Computed values

monoclinic Cs2 Se4 Sr1 Zn2 [C2/m] by GGA-PBEsol (remark: doubtful) => hole mass (harmonic mean over directions) 0.627 m_e